DFT results

V2CO [R-3m]
functional: AM05
remark: doubtful: it includes the strain energy of another functional's geometry
formation energy per atom: -1.20 eV per atom

InTl [R-3m]
functional: PBEsol
formation energy per atom: 0.02 eV per atom

Pt2Ge [Pnma]
functional: PBE
remark: doubtful
formation energy per atom: -0.34 eV per atom

ordered CdTe0.5Se0.5 [P4/mmm]
functional: PET-MAD-S 1.6 (machine-learned potential)
remark: doubtful: it includes the strain energy of another functional's geometry
formation energy per atom: -0.50 eV per atom

TaSe2 (tantalum(IV) selenide) [Pa-3]
functional: PET-MAD-S 1.6 (machine-learned potential)
remark: doubtful: it includes the strain energy of another functional's geometry
formation energy per atom: -0.49 eV per atom

ordered In0.625Ga0.375Se [C2]
functional: AM05
formation energy per atom: -0.45 eV per atom

AlB3N2P2 [Pmm2]
functional: PBEsol
remark: doubtful: it includes the strain energy of another functional's geometry
formation energy per atom: 0.08 eV per atom

Mg2AsBr [R3m]
functional: PET-OMat-S+D3(BJ) (machine-learned potential)
formation energy per atom: -0.76 eV per atom

Ge2SbAsTe5 [P3m1]
functional: rev-vdW-DF2
formation energy per atom: -0.08 eV per atom

α-quartz SiO2 [P3221]
functional: PBEsol
remark: doubtful: it includes the strain energy of another functional's geometry
formation energy per atom: -2.86 eV per atom
measured: formation enthalpy = -910.94 kJ/mol (alpha quartz)

hexagonal GeSb2Te4 [R-3m]
functional: PBEsol
formation energy per atom: -0.02 eV per atom
measured: formation enthalpy = -79.14 kJ/mol (layered tetradymite-like, 298 K, silver-saturated, extrapolated from 455-505 K, EMF of galvanic cells)

CrNa6O5 [Cmcm]
functional: PBE+U
formation energy per atom: -1.68 eV per atom

ordered YSc0.5In0.5N2 [C2/m]
functional: PET-MAD-S 1.6+D3(BJ) (machine-learned potential)
formation energy per atom: -1.61 eV per atom

Al7P3Sb4 [R3m]
functional: PBEsol
formation energy per atom: -0.23 eV per atom

ordered CaZr0.5Hf0.5O3 [P4/mmm]
functional: WC
remark: doubtful: it includes the strain energy of another functional's geometry
formation energy per atom: -3.23 eV per atom

wolframite-type scandium orthotantalate
functional: r²SCAN
formation energy per atom: -3.51 eV per atom

WTaV2C4 [C2/m]
functional: PBE
remark: doubtful: it includes the strain energy of another functional's geometry
formation energy per atom: -0.36 eV per atom

Co7Cu [P4/mmm]
functional: PBEsol
remark: doubtful: it includes the strain energy of another functional's geometry
formation energy per atom: 0.08 eV per atom

Sb2Ga3N3As2 [R3m]
functional: PET-MAD-S 1.6 (machine-learned potential)
remark: doubtful: it includes the strain energy of another functional's geometry
formation energy per atom: -0.13 eV per atom

Ta2O5 (tantalum(V) oxide) [Pmmn]
functional: PBEsol
formation energy per atom: -2.90 eV per atom
measured: Ta2O5 (β): formation enthalpy = -489 kcal/mol (powder, 298.15 K, combustion bomb calorimetry)

SrHfNi2Sb2 [R3m]
functional: MACE-MPA-0 (machine-learned potential)
formation energy per atom: -0.66 eV per atom

Hf2N2O [I4/mmm]
functional: PBEsol
formation energy per atom: -2.34 eV per atom

Cd3Ni3Se4 [Pm]
functional: LDA
remark: doubtful: it includes the strain energy of another functional's geometry
formation energy per atom: -0.13 eV per atom

ilmenite-type LN
functional: PW91
remark: doubtful: it includes the strain energy of another functional's geometry
formation energy per atom: -2.59 eV per atom
measured: LiNbO3 (hexagonal, R3c): formation enthalpy = -1365.2 kJ/mol, or -2.8299 eV/atom (298 K)